Computed values

## otherwise hydrogen-terminated 4H-SiC(0001̄) surface, reaction SiH3* + H* → SiH2* + H2(g) (elimination from an adsorbed fragment; the group's H leaves with the other site's H) at two neighbouring top atoms (C-SiH3 and C-H), 0.98 nm² cell
transition-state theory on RPBE//r2SCAN+rVV10 results
remark: not checked against measurements
log₁₀(k/s⁻¹) for barrier crossing at 1100 °C: 0.5
log₁₀(k/s⁻¹) for barrier crossing at 1350 °C: 2.4
log₁₀(k/s⁻¹) for barrier crossing at 1600 °C: 3.9

## alpha-cristobalite SiO₂ (101) surface, single silanol coverage 4.9 /nm², reaction O-Hf(C5H5)(NMe2)2* → O-Hf(C5H5)(NMeCH2)* + HNMe2 (hydrogen transfer between ligands; following O-H* + HfCp(NMe2)3 → O-Hf(C5H5)(NMe2)2* + HNMe2; the grafted Hf is bonded to one O of the surface), 1.63 nm² cell
transition-state theory on r2SCAN+rVV10 results
remark: not checked against measurements
log10 of the rate constant in s⁻¹ at 100 °C: -6.2
log10 of the rate constant in s⁻¹ at 200 °C: -2.2
log10 of the rate constant in s⁻¹ at 300 °C: 0.5
log10 of the rate constant in s⁻¹ at 400 °C: 2.3

## Ir(111) with 3.9 F/nm² on the terrace, etch step *IrF3 + *F → IrF4(g) (the Ir is an adatom, and takes F from the terrace), 1.02 nm² cell
transition-state theory on r2SCAN+rVV10 results
remark: not checked against measurements; a higher saddle may lie on the way; a structure isn't fully relaxed; the products lie above the transition state
log10 of the rate constant for crossing the barrier (in s⁻¹) at 25 °C: -0.5
log10 of the rate constant for crossing the barrier (in s⁻¹) at 250 °C: 5.1
log10 of the rate constant for crossing the barrier (in s⁻¹) at 600 °C: 8.0

## otherwise H-covered Si(001)-2×1, reaction CH3* + H* → CH4(g) (recombinative desorption) at facing atoms of two dimer rows (Ge-CH3 and Ge-H), 2.36 nm² cell
transition-state theory on RPBE//r2SCAN+rVV10 results
remark: r2SCAN+rVV10 missed its lab check on barriers; a state with two lone dangling bonds may have a lower, spin-polarized form
log₁₀ of the first-order rate constant for crossing the barrier from the start of the path, in s⁻¹, at 400 °C: -3.3
log₁₀ of the first-order rate constant for crossing the barrier from the start of the path, in s⁻¹, at 600 °C: 0.5
log₁₀ of the first-order rate constant for crossing the barrier from the start of the path, in s⁻¹, at 800 °C: 2.9
log₁₀ of the first-order rate constant for crossing the barrier from the start of the path, in s⁻¹, at 1000 °C: 4.5